- orthorhombic SrAg₂In₅ in Immm, no. 71: BEEF-vdW computed energy gap 0.00 eV
- monoclinic Mn₂CoO₆ in C2/m, no. 12, free-standing 2D crystal, 1 layer: HSEsol (remark: not the ground state) computed energy gap 2.79 eV
- tetragonal HfPdCuSi₂(100) slab in I4̄m2, no. 119, 5.6 Å film: PBEsol computed energy gap 0.00 eV
- BiSbSe3 in Pmn21: SG4 computed energy gap 0.72 eV